a free-standing (111) film of 5 cation layers cut from polar orthorhombic (Pca21) ZrO2 (polar axis c, with 1 HF taken up on each face per 46 Å² cell) was studied in LDA on r²SCAN+rVV10 geometries (remark: not checked against measurements; includes the effect of the field from its faces' net charge; it may have no barrier to the lower form; only metastable), where its surface excess energy per unit area relative to the parent crystal and gaseous HF at 0 K, averaged over both sides equals 0.728 J/m^2, its E_rel w.r.t. monoclinic P21/c bulk and HF(g) at 0 K equals 248.0 meV per cation and its total-energy change on adsorption per HF added to the pristine slab (negative if stabilizing) equals -2.302 eV. gaseous SnF4(OH2) (name: aquatetrafluorotin) was studied in ωB97X-D3(BJ), where its minimum Sn–F distance between central atom and ligand equals 1.893 Å, its longest center-to-ligand Sn–F distance equals 1.904 Å, its d(Sn–O) equals 2.283 Å, its smallest F–Sn–F bond angle equals 99 degrees, its largest F–Sn–F bond angle equals 118 degrees and its smallest F–Sn–O bond angle equals 78 degrees. Within scalar-relativistic LDA, a pair of neutral V and Cr atoms in vacuum (lowest electronic state found, relative to the separate atoms) (remark: not checked against measurements) is found to have a pair interaction energy at an interatomic distance of 0.5 Å of 1020.9 eV, a pair interaction energy at an interatomic distance of 0.6 Å of 520.1 eV, a pair interaction energy at an interatomic distance of 0.7 Å of 272.1 eV, a pair interaction energy at an interatomic distance of 0.8 Å of 146.9 eV, a pair interaction energy at an interatomic distance of 0.9 Å of 80.90 eV and a pair interaction energy at an interatomic distance of 1 Å of 43.70 eV. Within HSE06, intact Hf–O bond near the amorphous HfO2/amorphous InGa3Zn2O8 interface (1.6 Å into the amorphous HfO2 from interface 2, total charge 0, reaction: Hf-O + HF → Hf-F + H-O) (remark: one path at one site in one model; a doubtful saddle; no saddle lies above both ends; more than one step, with one saddle converged; not checked against measurements) is found to have an apparent activation energy relative to the separated neutral site and gas-phase HF of 0.93 eV. Within r2SCAN, Sr-doped m-ZrO2 (P21/c), 9.38 cat% Sr, with 4.69% compensating O vacancies (stress-free, one quasi-random Zr29Sr3O61 cell) is found to have an orientationally averaged static dielectric constant, clamped cell of 20.3, a lowest eigenvalue of the clamped static dielectric tensor of 17.5, an intermediate principal low-frequency dielectric constant at constant strain, ionic plus electronic of 21.0 and a largest eigenvalue of the static dielectric tensor at fixed strain of 22.3. Within LC-ωPBE-D3(BJ)/SMD//B3LYP-D4, the wet-etch step in which HF in water breaks the Si-Sn bond of the SiGeSn cluster model SiH3-SnH3 (3 further explicit waters, etchant at 1 mol/L, associative path) (remark: this method missed its lab check; the change with temperature is unreliable; rough, as its top isn't a saddle) is found to have a log₁₀(k_TST/s⁻¹) per bond (80 °C, [etchant] = 1 M) of -3.2. Within DD-PBE0 on HSE06 geometries, a Si atom occupying an In lattice site adjacent to a N atom occupying an O lattice site (Si_In–N_O) in bixbyite indium oxide (Ia-3) (charge +1, spin 1/2, on the In site with 6 O at a mean 2.19 Å, about C1 symmetry, nucleus: Si with 4 O at 1.68 to 1.69 Å, part of the defect, 2.82 Å from the atom with the most spin) (remark: this charge is never the stable one) is found to have an atomic spin population (Voronoi partitioning) of -0.001 electrons. Within r2SCAN, Ga-doped wurtzite Al0.75Sc0.25N with Ga on 8.33% of cation sites ((0001) film at -2% biaxial strain, one quasi-random Al32Sc12Ga4N48 cell, single domain) (remark: not checked against measurements) is found to have a C11 of 350 GPa, a C12 of 164 GPa, a C13 of 130 GPa, a C33 of 308 GPa and a C44 of 90 GPa. the aqueous HF + Sn(OH)3(OSnF(OH)2) reaction that gives SnF2(OH)2 + Sn(OH)4 (undissociated molecules at 1 mol/L in pure water, no explicit solvent) was studied in LC-ωPBE-D3(BJ)/SMD//B3LYP-D4 (remark: checked against only a few measurements; the continuum hydrates HF too weakly), where its ΔG_rxn at 25 °C equals -27.4 kJ mol⁻¹. monoclinic (P21/c) ZrO2 with Co on 6.25% of the cation sites and compensating vacancies on 3.12% of the O sites (stress-free, one quasi-random Zr30Co2O62 cell) was studied in r2SCAN (remark: not checked against measurements), where its E − E_Pca2_1 equals -54.2 meV per formula unit. Within r²SCAN ΔSCF, an O atom (neighbours Zn at 1.95 Å (which has 4 O), Zn at 2.04 Å (5 O), Zn at 2.05 Å (4 O), Zn at 2.11 Å (4 O); 1.92 Å from the defect) at an O vacancy (charge +2; the missing O was bonded to 4 Zn; nearest metals Zn at 1.9 Å, Zn at 2.0 Å, Zn at 2.1 Å, Zn at 2.5 Å and Zn at 2.9 Å) in a-In-Zn-O (cation ratio In:Zn = 1:5) (remark: not checked against measurements; a learned potential made the glass; without the cell's charged background, about 0.2 eV higher per unit of positive charge) is found to have an oxygen 1s core-level binding energy minus its mean value in the film without defects of 0.69 eV. the F_O defect in a-In-Ga-O (In/Ga = 1/1) (at an O site originally bonded to Ga at 1.84 Å, Ga at 1.85 Å, In at 2.18 Å) was studied in HISS (remark: a learned potential made the glass; not checked against measurements; one site in one model), where its O vacancy filling energy relative to ½F2 (q = 0 empty, q = +1 filled, EF at the CBM, negative if exothermic) equals -4.31 eV and its O vacancy filling energy relative to ½F2 (q = +2 empty, q = +1 filled, EF at the CBM, negative if exothermic) equals -5.78 eV. Within r²SCAN+rVV10, the etch step (*Si)SiF3 + HF(g) → *SiH + SiF4(g) (HF breaking the last Si-Si back bond; once the site has reacted with 2 HF) on H/Si0.5Ge0.5(100)-(2×1) at a coverage of one H on each dimer atom (at the Si that starts bonded to F at 1.58, F at 1.59, F at 1.59 and Si at 2.33 Å, whose 2.33 Å bond breaks, 1.22 nm² cell) (remark: may include the relief of strain in an etched pit; one random arrangement of the alloy) is found to have a length of the new silicon–hydrogen bond in the reaction product of 1.49 Å. Within RPBE//r²SCAN+rVV10, the etch step (*O)SiCl3 + HCl(g) + H2O(g) → *OH + H2O(g) + SiCl4(g) (HCl breaking the last Si-O back bond, with H2O as the proton's relay; once the site has reacted with 2 HCl) on amorphous SiO2 with a surface OH density of 4.1 nm⁻² (at the Si that starts bonded to O at 1.61, Cl at 2.01, Cl at 2.03 and Cl at 2.04 Å, whose 1.61 Å bond breaks, 1.45 nm² cell) (remark: r2SCAN+rVV10 missed its lab check on barriers; a proton is already shared or passed in the adsorbed state; one patch of a glass that a learned potential made; one site of one small amorphous model; the surface is metastable, as it has a lower form) is found to have a ΔE‡ relative to the adsorbed reactants of 1.65 eV and an effective barrier (largest energy rise from an earlier to a later state along the pathway, including desorption) of 1.69 eV. Within PBEsol, S substituting for Cu at the coincidence interface of Al-terminated θ-CuAl2(001) with TiN(001) (one solute atom per 0.72 nm², matched at 1:4 surface cells, rotated by 0°, TiN strained by 0.3% and 0.3%) (remark: the same calculation in r2SCAN missed its lab check; an idealized interface, with no sites tried inside the TiN) is found to have a change in ideal work of separation per segregant atom, Rice-Wang thermodynamic model, segregant on the TiN fracture surface (negative if embrittling) of 0.24 eV. Within PBEsol, a single W adatom on Ru(0001) with In in a quarter of its top layer (remark: the added element's arrangement is assumed) is found to have a shortest interatomic distance to Ru at the top of the lowest hopping barrier of 2.19 Å, a transition-state height above the clean surface's topmost atom, for the lowest-barrier hop of 1.07 Å, a Bader charge at the saddle point of the lowest-barrier hop of 0.37 e and a size of the adatom's Hirshfeld spin moment at the activated state of the easiest hop of 0.00 μB. wurtzite AlN co-doped with Mg (12.5% of cation sites) and Hf (12.5% of cation sites) (stress-free, one quasi-random Al36Mg6Hf6N48 cell) was studied in LDA (remark: not checked against measurements), where its a equals 3.193 Å and its lattice constant c equals 4.953 Å. Within ωB97M-V/SMD//B3LYP-D4, the aqueous cleavage of the Si-N bond of Si(NH2)F2-NH2 (a cluster model of silicon nitride) by HF2⁻ (3 further explicit waters, etchant at 1 mol/L, associative path) (remark: this method missed its lab check; ωB97M-V's Si-N barriers are far below those from measured etch rates) is found to have a gas-phase electronic contribution to ΔG‡ at 25 °C of -48.2 kJ mol⁻¹, a continuum solvation term of the activation Gibbs energy ΔG‡ at 25 °C of 28.7 kJ mol⁻¹, a ZPE correction to the activation free energy at 25 °C of 10.3 kJ mol⁻¹, a thermal enthalpy contribution to ΔG‡ at 25 °C of -0.1 kJ mol⁻¹ and an entropy correction (-TΔS) to the Gibbs activation energy at 25 °C of 49.0 kJ mol⁻¹. the reaction chain-C6* → CCCCC* + C* on Al/Sc-terminated Al3Sc(111) (chain-C6: a chain of bare carbon atoms) was studied in r²SCAN+rVV10//rev-vdW-DF2 (remark: the same calculation in rev-vdW-DF2 missed its lab check; the surface itself rearranges), where its barrier height from the adsorbed reactant to the transition state equals 1.45 eV. Within r²SCAN+rVV10, the reaction La-O + NH3 → La-NH2 + H-O of one molecule with one La-O bond in LaAlO3 (amorphous) (at one 2.33 Å bond picked as typical, with the attacked La bonded to 7 O, and the leaving O to 1 Al and 2 La at angles of 98° and 131° to the bond) (remark: this method missed its lab check on reaction energies; a learned potential made the glass; other bonds change too; the search is unsure in glasses with a metal) is found to have a ΔE_rxn (vs. free molecule + empty glass, negative = favourable) of 1.21 eV. Within HSE06, an O monovacancy (V_O) in theta-alumina (charge +1, spin 1/2, on the O site with 3 Al at a mean 1.83 Å, about Cs symmetry, nucleus: O with 3 Al at 1.75 to 1.89 Å, 3.18 Å from the atom with the most spin, mean of 2 alike) (remark: this charge is never the stable one) is found to have a ¹⁷O A-tensor eigenvalue of smallest magnitude of -8.25 MHz, a ¹⁷O HFC principal value Aii (second largest in magnitude) of -8.35 MHz, a ¹⁷O A-tensor eigenvalue of largest magnitude of -15.1 MHz and a core-polarization contribution to the ¹⁷O isotropic hyperfine coupling constant of 1.56 MHz. the reaction Cu(hfac)(cod)* + H* → Cu(cod)* + Hhfac* on Cu(111) (Hhfac: hexafluoroacetylacetone (enol), cod: 1,5-cyclooctadiene, hfac: hexafluoroacetylacetonate) was studied in harmonic transition-state theory on rev-vdW-DF2 (remark: this method missed its lab check on barriers; DFT didn't follow the whole path), where its log10 of the forward rate coefficient in s⁻¹ per surface site at 200 °C, for unit coverages of the reactants equals 8.1, its log10 of the forward rate coefficient in s⁻¹ per surface site at 300 °C, for unit coverages of the reactants equals 9.1 and its log10 of the forward rate coefficient in s⁻¹ per surface site at 400 °C, for unit coverages of the reactants equals 9.9. the gas-phase reaction Ta(N(CH3)2)5 → Ta(CH3NCH2)(N(CH3)2)3 + HN(CH3)2 was studied in r²SCAN-D4//PBE0-D3(BJ) (remark: not checked against measurements), where its reaction enthalpy at 298 K equals 103.1 kJ mol⁻¹. Within CCSD(T)//ωB97X-D3(BJ), gaseous SiF3Cl (name: chlorotrifluorosilane) (remark: not checked against measurements) is found to have an anion vertical electron detachment energy (VEDE) of 2.60 eV. Within BEEF-vdW on rescaled rev-vdW-DF2 geometries, a single Ga_Si defect in the first atomic layer of Ni/Si-terminated NiSi(111) (axes b < a < c) (remark: the same calculation in rev-vdW-DF2 missed its lab check on pure metals) is found to have an E_form(Ga_Si) with respect to GaH3(g) − 3/2 H2(g) and solid Si of -1.55 eV and an energy of segregation from the corresponding site 4.9 Å deep to this site (negative if favorable) of -0.43 eV. A C atom occupying an Al lattice site (C_Al) in wurtzite aluminum nitride (P63mc) (charge +1, no free-carrier scattering, 1e20 defects/cm³, averaged over directions) was studied in PBEsol (partly with r²SCAN force constants) + T-matrix and Boltzmann transport (remark: the same calculation in r2SCAN missed its lab check on dopants that give free carriers), where its phonon thermal conductivity at 300 K with the defect's mass mismatch but unchanged force constants equals 272 W/(m·K). An O atom (of a hydroxyl; neighbours Zn at 2.13 Å (which has 4 O), In at 2.24 Å (5 O), In at 2.31 Å (5 O); H at 0.974 Å; 0.97 Å from the defect) at interstitial H (charge -1; as a hydroxyl; nearest metals Zn at 2.6 Å, In at 2.6 Å, In at 2.7 Å, Ga at 3.0 Å and Ga at 3.1 Å) in amorphous oxide with a metal composition of In:Ga:Zn = 1:3:2 was studied in HSE06 ΔSCF on r²SCAN geometries (remark: a learned potential made the glass; metals trap two of the electrons, and in HSE06 such forms are almost never as stable as charge +1; without the cell's charged background, about 0.2 eV higher per unit of positive charge), where its oxygen 1s core-level binding energy minus its mean value in the film without defects equals 1.27 eV. Within LAK on r²SCAN geometries, an O atom (bonded to 1 In, 2 Ga and 1 Zn; 2.37 Å from the defect) at interstitial H (charge -1; as a hydroxyl; nearest metals Ga at 2.4 Å, Zn at 2.5 Å, Ga at 2.8 Å, Ga at 2.9 Å and In at 3.0 Å) in amorphous oxide with a metal composition of In:Ga:Zn = 4:2:3 (remark: such values missed their lab check; a learned potential made the glass; it may ionize in a larger cell; metals trap two of the electrons, and in HSE06 such forms are almost never as stable as charge +1; includes a lasting rearrangement of the glass) is found to have a ¹⁷O quadrupolar coupling constant C_Q of -3.36 MHz. Within r2SCAN, an O atom (bonded to 2 Ga and 2 Zn; 3.03 Å from the defect) at an O vacancy (charge 0; the missing O was bonded to 2 Ga and 1 Zn; nearest metals Ga at 1.5 Å, Ga at 1.6 Å, Zn at 2.0 Å, Zn at 2.7 Å and Zn at 3.6 Å) in amorphous Ga-Zn oxide (Ga:Zn = 1:2) (remark: such values missed their lab check; a learned potential made the glass; the sign means little, as η is near 1) is found to have a ¹⁷O quadrupolar coupling constant C_Q of 2.62 MHz and a η (EFG) of 0.94. Within HSE06 (relaxed in HSE06), an interstitial O2 molecule in amorphous In-Zn oxide (In:Zn = 1:2) (mean over sites beside voids) (remark: a learned potential made the glass; not checked against measurements, and a related check on crystals missed) is found to have an E_CBM - E(0/-2) of 0.57 eV, an E_CBM - E(0/-1) of 0.77 eV and an E_CBM - E(-1/-2) of 0.38 eV. solid C16H48SSi8 (SMILES C[Si](C)(C)[Si]1([Si](C)(C)C)S[Si]([Si](C)(C)C)([Si](C)(C)C)[Si](C)(C)[Si]1(C)C) (molecular crystal, space group P2/c, 2 formula units per primitive cell) was studied in r²SCAN-D4//rev-vdW-DF2 (remark: the same calculation in rev-vdW-DF2 missed its lab check on differences between like compounds), where its E_sub (no ZPE or thermal corrections) equals 117.7 kJ mol⁻¹, its heat of sublimation at 298 K (approximated as static energy − 2RT) equals 112.7 kJ mol⁻¹ and its dispersion component (D4) of the static energy of sublimation equals 91.2 kJ mol⁻¹. Within ωB97X-D3(BJ), gaseous ZnEt2(SMe2) (name: (dimethyl sulfide)diethylzinc) is found to have a zero-point energy correction of 5.644 eV.